Simulation summary

r²SCAN gives Pr2ThS5 (Pnma, #62) a shear modulus G of 40 GPa and an elastic modulus (E) of 102 GPa. r²SCAN predicts that ScZr4N4 (I4/m) has a shear modulus G of 129 GPa and an elastic modulus (E) of 320 GPa. r2SCAN+rVV10 predicts that Ba4Sn9Bi3 (R3m, #160) has a shear modulus G of 16 GPa and an elastic modulus (E) of 43 GPa. r²SCAN gives Mn5GeSi2 (Amm2) a shear modulus G of 80 GPa and an elastic modulus (E) of 202 GPa. r²SCAN predicts that LiSnCl3 (R3c, #161) has a shear modulus G of 6 GPa and an elastic modulus (E) of 16 GPa. r²SCAN predicts that Ag8Zn2Ga (C2/m, #12) has a shear modulus G of 26 GPa and an elastic modulus (E) of 71 GPa. r²SCAN gives Cu2Ta4O11 (C2/c, #15) a shear modulus G of 62 GPa and an elastic modulus (E) of 170 GPa. r2SCAN+rVV10 predicts that stannite-type Cu2HgGeTe4 has a shear modulus G of 22 GPa and an elastic modulus (E) of 59 GPa. r2SCAN+rVV10 gives La4Sn2I3 (P-3m1, #164) a shear modulus G of 14 GPa and an elastic modulus (E) of 35 GPa. r²SCAN predicts that CaAl4O7 (Pnma) has a shear modulus G of 39 GPa and an elastic modulus (E) of 90 GPa. r2SCAN+rVV10 gives Er3GaS6 (Cmc21) a shear modulus G of 36 GPa and an elastic modulus (E) of 94 GPa. GGA-PBEsol gives ordered Hf0.75Ti0.25N (R-3m, #166) a shear modulus G of 176 GPa and an elastic modulus (E) of 437 GPa. r²SCAN predicts that TiMo (Cmmm) has a shear modulus G of 42 GPa and an elastic modulus (E) of 117 GPa. r2SCAN+rVV10 gives Ta6W5Ru (Immm) a shear modulus G of 106 GPa and an elastic modulus (E) of 280 GPa. r²SCAN predicts that La2Rh6B (Fm-3m, #225) has a shear modulus G of 61 GPa and an elastic modulus (E) of 162 GPa. r²SCAN gives MnGa2S4 (I-4) a shear modulus G of 24 GPa and an elastic modulus (E) of 62 GPa. r²SCAN gives Y3GaTe2 (C2/m, #12) a shear modulus G of 35 GPa and an elastic modulus (E) of 88 GPa. r²SCAN gives Ba2Ge5Si3O18 (P-6, #174) a shear modulus G of 61 GPa and an elastic modulus (E) of 157 GPa. r2SCAN+U gives RaPtS2 (Cmcm, #63) a shear modulus G of 15 GPa and an elastic modulus (E) of 41 GPa. r²SCAN predicts that YThN2 (R-3m, #166) has a shear modulus G of 102 GPa and an elastic modulus (E) of 254 GPa. GGA-PBEsol predicts that B20 CrSi has a shear modulus G of 135 GPa and an elastic modulus (E) of 336 GPa. In experiments on it, the Young's modulus is 269.78 GPa. r²SCAN gives Nb5Si2As (I4/mcm, #140) a shear modulus G of 121 GPa and an elastic modulus (E) of 303 GPa. r2SCAN+rVV10 gives AgInGeS4 (I-4, #82) a shear modulus G of 14 GPa and an elastic modulus (E) of 37 GPa. r²SCAN gives Mg2ScO3 (Immm, #71) a shear modulus G of 118 GPa and an elastic modulus (E) of 285 GPa. r²SCAN gives kesterite Cu2ZnSnSe4 (I-4) a shear modulus G of 27 GPa and an elastic modulus (E) of 71 GPa. r2SCAN+rVV10 gives RbTbZnTe3 (Cmcm, #63) a shear modulus G of 13 GPa and an elastic modulus (E) of 33 GPa. r2SCAN+rVV10 predicts that CePd5Ag2 (I4/mmm) has a shear modulus G of 50 GPa and an elastic modulus (E) of 134 GPa. r2SCAN+rVV10 predicts that zinc-blende BeS (F-43m) has a shear modulus G of 70 GPa and an elastic modulus (E) of 170 GPa. r²SCAN gives Ti3MoGa2 (Cmmm) a shear modulus G of 73 GPa and an elastic modulus (E) of 188 GPa. r2SCAN+U predicts that Al9CrO12(BO3)2 (P1, #1) has a shear modulus G of 84 GPa and an elastic modulus (E) of 216 GPa. r²SCAN gives Ag4(SeO4)Te (P213, #198) a shear modulus G of 16 GPa and an elastic modulus (E) of 42 GPa. r²SCAN predicts that rocksalt ZrN (Fm-3m, #225) has a shear modulus G of 156.7 GPa and an elastic modulus (E) of 392 GPa. In the lab, it shows a shear modulus of 157 GPa (cubic rocksalt) and a Young's modulus of 510 GPa (fcc).